* ScPdZn in P-62m, hexagonal, (10-10) facet: r2SCAN surface energy γ 1.45 J/m^2
* MoCr7 in R-3m, rhombohedral, (10-10) facet, no spin: r2SCAN surface energy γ 3.56 J/m^2
* LaIr2Ge2 in P4/nmm, tetragonal, (113) facet: r²SCAN+rVV10 surface energy γ 1.75 J/m^2
* NdFe5Ga7 in Imm2, orthorhombic, (010) facet: r2SCAN surface energy γ 1.35 J/m^2
* Ac2SnTe in I4_1/amd, tetragonal, (001) facet: r2SCAN surface energy γ 0.52 J/m^2
* CaYAlO4 in Cmcm, (001) surface: r2SCAN surface energy γ 1.43 J/m^2
* Mg3Mn4Si4 in Immm, orthorhombic, (001) facet: r2SCAN surface energy γ 1.28 J/m^2
* beta-Zn2V2O7, (021) facet: r2SCAN surface energy γ 0.55 J/m^2
* HfZr3O in R-3, rhombohedral, (11-20) facet: r2SCAN surface energy γ 1.97 J/m^2
* Er2Os in Pnma, orthorhombic, (011) facet: r2SCAN surface energy γ 1.25 J/m^2
* InGaO2 in R32, rhombohedral, (10-17) facet: r2SCAN surface energy γ 0.60 J/m^2
* TiPt7 in Fm-3m, cubic, (331) facet: r2SCAN surface energy γ 1.98 J/m^2
* V3O5 in P2/c, (10-1) surface: r²SCAN+U surface energy γ 1.39 J/m^2
* YRhO3 in Pnma, orthorhombic, (010) facet: r²SCAN+rVV10 (remark: may be polar) surface energy γ 2.39 J/m^2
* Sr2ZrSn(BO3)4 in R-3, (01-12) surface: r2SCAN surface energy γ 0.93 J/m^2
* La4Sb3S in R-3m, (01-18) surface: r2SCAN surface energy γ 0.53 J/m^2